bare Ru(0001), reaction [C5H6O2]H* + AlMe2(OiPr) → [C5H6O2]AlMe(OiPr)* + CH4 (AlMe2(OiPr) = isopropoxodimethylaluminium) at a full inhibitor layer of acetylacetone (enol) (bound by Hacac → C5H7O2* + ½ H2; 2.5 per nm²), 1.57 nm² cell by r2SCAN+rVV10 (remark: not checked against measurements) → transition-state energy (relative to the separated reactants) 0.00 eV, activation barrier (from the adsorbed state) 1.51 eV, reaction energy (from the separated reactants to the adsorbed products) -3.17 eV, reaction energy (from the separated reactants to the separated products) -2.88 eV
amorphous SiO2 with 4.1 OH per nm², reaction [C5H9O2]* + HfCp(NMe2)3 → NMe2* + [C5H9O2]Hf(C5H5)(NMe2)2 (HfCp(NMe2)3 = (cyclopentadienyl)tris(dimethylamido)hafnium) at a full inhibitor layer of pivalic acid (bound by tBuCOOH + OH* → C5H9O2* + H2O; 2.8 per nm²), less one molecule per cell,, 1.45 nm² cell by HSE06-D3(BJ)//r2SCAN+rVV10 (remark: not checked against measurements; from a constrained structure, not a true saddle; one patch of a glass that a learned potential made; the slab has a lower form) → transition-state energy (relative to the separated reactants) 0.86 eV, activation barrier (from the adsorbed state) 1.93 eV
amorphous HfO2 with 6.7 OH per nm², reaction O-H* + Hf(NMe2)4 → O-Hf(NMe2)3* + HNMe2 (Hf(NMe2)4 = tetrakis(dimethylamido)hafnium) at a full inhibitor layer of hexanethiol (bound by HexSH + OH* → C6H13S* + H2O; 4.2 per nm²), less one molecule per cell,, 1.19 nm² cell by ωB97M-V//r2SCAN+rVV10 (remark: not checked against measurements; an unconfirmed saddle; one patch of a glass that a learned potential made) → transition-state energy (relative to the separated reactants) 0.51 eV, activation barrier (from the adsorbed state) 1.42 eV, shift of the transition-state energy by the inhibitor (inhibited less uninhibited surface, each at its best site) 2.64 eV
clean tungsten (110) surface, reaction [C2H5O]* + Hf(OtBu)4 → OtBu* + [C2H5O]Hf(OtBu)3 (Hf(OtBu)4 = tetrakis(tert-butoxo)hafnium) at a full inhibitor layer of ethanol (bound by EtOH → C2H5O* + ½ H2; 6.7 per nm²), less one molecule per cell,, 1.48 nm² cell by r2SCAN+rVV10 (remark: not checked against measurements; from a constrained structure, not a true saddle; the reference layer relaxed to a lower form) → transition-state energy (relative to the separated reactants) 4.04 eV, activation barrier (from the adsorbed state) 4.98 eV